ZnSiN2 (R3m); WC+SOC; electron effective mass m*: 0.22 m₀
tetragonal La3BiO4Cl4 (I4mm); r2SCAN meta-GGA (remark: doubtful); electron effective mass m*: 1.13 m₀
orthorhombic HfZr3Se8 (Amm2); LAK; electron effective mass m*: 0.65 m₀
YSc2In2N5 (Amm2); DFT (PBE); electron effective mass m*: 0.31 m₀
cubic PbZrO3 (Pm-3m); GLLB-SC; electron effective mass m*: 0.34 m₀
monoclinic WMo3S4Se4 (Cm), uniaxial [001] strain of +1.5%; GFN1-xTB (tight binding); electron effective mass m*: 0.88 m₀
In6Te2Se3S (Cm); r2SCAN+D3(BJ); electron effective mass m*: 0.14 m₀
tetragonal SrCdF4 (P4/mmm); r2SCAN+D3(BJ); electron effective mass m*: 0.52 m₀